We ran r2SCAN+rVV10 on CsRb4F5 [P4/m] and found that its volume is 20 Å³ per atom.

When Cu3Mg4HfO12 [Im-3] is calculated with DFT (PBEsol), the volume is 10 Å³ per atom.

When As2 Mn4 Se1 [Cmcm, orthorhombic] is calculated with DFT (r2SCAN), the volume is 22 Å³ per atom.

We ran DFT (PBEsol) on Dy2 Si1 Te1 [R-3m, rhombohedral] and found that its volume is 26 Å³ per atom.

We ran r2SCAN+U on Ba4FeO5 [Pmmm] and found that its volume is 19 Å³ per atom.

We ran DFT (r2SCAN) on P1 Pd1 Zr1 [P-62m, hexagonal] and found that its volume is 16 Å³ per atom.

We ran r2SCAN+D4 on As1 F9 S2 [P1, triclinic] and found that its volume is 14 Å³ per atom.

We ran DFT (r2SCAN) on Ba2 Cu9 S8 [Immm, orthorhombic] (treated as non-magnetic) and found that its volume is 18 Å³ per atom.